Calculated properties

AuAlClBr3, Se replacing Br (SeBr) (site 2 of 3) in a sheet, 1 in 18 by HSEsol (remark: doubtful) → E_vac − E_VBM 7.57 eV
lithium thallium chloride (Li2TlCl3) (Immm, no. 71), (010) surface, 10.2 Å film by r2SCAN+SOC → E_vac − E_VBM 6.91 eV
copper chromium selenide (Cu2CrSe4) (I-42m, no. 121), free-standing 2D crystal, 1 layer by LDA → E_vac − E_VBM 4.91 eV
CdAlSbS (R3m, no. 160), (11-20) surface, 6.4 Å film by HSE06 → E_vac − E_VBM 5.69 eV